1. GaPtMg6 [I4/mmm]: r2SCAN meta-GGA Pt 5d orbital occupancy per atom 9.4, DOS-weighted average of E − EF over occupied Pt 5d states -3.37 eV, Ga 4s orbital occupancy per atom 1.7, DOS-weighted average of E − EF over occupied Ga 4s states -6.42 eV, Ga 4p orbital occupancy per atom 3.5, DOS-weighted average of E − EF over occupied Ga 4p states -3.02 eV
2. MgCuAu4Al2 [R-3m]: r2SCAN meta-GGA V/N 15.9 Å^3/atom
3. Ga3KBr8 [C2/m]: r2SCAN+rVV10 shifted to the HSE06 gap RI (long-wavelength limit) 1.84, ε∞ 3.40, index of refraction at 589 nm 1.90, optical birefringence (λ → ∞) 0.054, birefringence (λ = 589 nm) 0.062, Abbe's number 22
4. Sr2NiZn6Ga [R-3m]: r2SCAN meta-GGA mean Bader charge on strontium atoms 1.36 e, mean Bader charge on nickel atoms -0.65 e, mean Bader charge on zinc atoms -0.25 e, mean Bader charge on gallium atoms -0.60 e
5. PtV2Ta [Ama2]: r2SCAN meta-GGA net magnetic moment μ 0.00 Bohr magnetons per atom
6. In2AuBa8 [C2/m]: r2SCAN meta-GGA bulk modulus B 16 GPa
7. NpPrRb2O6 [Fm-3m]: r2SCAN meta-GGA formation energy -2.78 eV atom⁻¹
8. Pd2IrSc4 [R-3m]: r2SCAN meta-GGA mean Sc Bader volume 11.8 Å^3, mean Ir Bader volume 26.6 Å^3, mean Pd Bader volume 31.1 Å^3
9. Na3CoSc3O8 [R-3m]: r2SCAN+U CBM effective mass 1.70 m0
10. GdNiC2 [Amm2]: r2SCAN meta-GGA mean Gd Bader volume 15.6 Å^3, mean Ni Bader volume 12.6 Å^3, mean C Bader volume 10.8 Å^3
11. PdBaGe2 [Cmcm]: r2SCAN meta-GGA first-neighbor distance r(Pd–Ge) 2.52 Å, first-neighbor distance r(Ba–Ge) 3.39 Å
12. VLiO2F2 [P21/m]: r2SCAN shifted to the HSE06 gap principal refractive index at 589 nm (14° from a) 1.74, index of refraction at 589 nm for light polarized 35° from the c-axis 2.08, index of refraction for b-polarized light (589 nm) 2.30
13. Bi2SiO5 [Pnma]: r2SCAN + SOC SOC-corrected r2SCAN band gap 2.64 eV
14. YMg2Pd2 [I4/mmm]: r2SCAN meta-GGA C_abs/V of a small sphere in water (400–700 nm) 29 μm²/μm³, C_abs/V of a small sphere in water (700–1350 nm) 3.6 μm²/μm³
15. ZrF4 [P-1]: r2SCAN meta-GGA calculated lowest direct bandgap 6.35 eV
16. Ga5Zn2Ag2 [P-1]: r2SCAN meta-GGA ħω_p (intraband, unscreened) 6.70 eV, lowest unscreened intraband plasma energy over electric-field directions 5.10 eV, lowest plasmon energy ħω_pl 12.54 eV, localised surface plasmon Q factor (−ε1/ε2) for 633 nm light 0.60, solar absorptance of an opaque sample 23 %, VLT (10 nm film) 11 %